Computed values

PbS, sheet; HSE06 hybrid DFT; calculated E_gap 2.20 eV
Ga2Al7P3As6 in No. 8, -4.5% strain applied along the [100] axis; HSE06@PBE; calculated E_gap 1.51 eV
Nb2TaC3 in No. 71, biaxially strained by +2% in the (001) plane, cell otherwise fixed; r2SCAN meta-GGA; calculated E_gap 0.00 eV
BiNi2Y2Sb in No. 160; GW (G₀W₀@PBE); calculated E_gap 0.69 eV
Ga2In3BN6 in No. 156, at p = 7.5 GPa; HSE06@PBE; calculated E_gap 1.30 eV
Mo3NbS7Se in No. 156; r2SCAN meta-GGA; calculated E_gap 0.00 eV
Cu2ZnSnS4 in I-42m, +0.8% biaxial strain in the (100) plane; RPBE; calculated E_gap 0.00 eV
WMnBaSiO6 in No. 216; DFT (PBE); calculated E_gap 0.00 eV
Pt3Se2Te4 in No. 8; PBE+D3(BJ); calculated E_gap 0.00 eV
Sn2GeSiO8 in Cmm2; PBE0; calculated E_gap 4.09 eV
Mo2S3Te in No. 156; GW (G₀W₀@PBE); calculated E_gap 0.71 eV
ZnK6S4 in No. 186; HSE06@PBE; calculated E_gap 3.05 eV
double perovskite Pb2MgTeO6 in No. 225, under biaxial strain of -0.75% in the (001) plane; B3LYP (remark: doubtful: the step to a band edge, which was taken from another method's bands, may not hold here); calculated E_gap 4.46 eV
cubic ZnRbF3, under biaxial strain of +1.5% in the (111) plane; GW (G₀W₀@PBE); calculated E_gap 6.73 eV
Ti2Ag5F13 in No. 12, biaxially strained by +1.5% in the (001) plane, cell otherwise fixed; RPBE; calculated E_gap 1.94 eV
HgCd4S5 in No. 156, +1.6% strain applied along the [0001] axis; HSE06@PBE; calculated E_gap 1.42 eV
AlIn3Sb2P2 in Cmm2, at 3 GPa; LAK; calculated E_gap 0.92 eV
InGa2P3 in Imm2; HSE06@PBE; calculated E_gap 2.08 eV
rock-salt NaCl, in the AgCl lattice; GW (G₀W₀@PBE); calculated E_gap 8.55 eV [expt.: unstrained NaCl (Fm-3m): band gap 8.97 eV]
NiCo2Nb in No. 25; DFT (PBE); calculated E_gap 0.00 eV
W4S3Se5 in No. 156, under biaxial strain of +2% in the (0001) plane; HSE06@PBE; calculated E_gap 1.08 eV
TiZr2HfO8 in No. 3; B3LYP; calculated E_gap 4.78 eV
NbAg in P4/nmm, -1% biaxial strain in the (001) plane; DFT (PBEsol); calculated E_gap 0.00 eV
NiCoSi2 in No. 123; SCAN; calculated E_gap 0.00 eV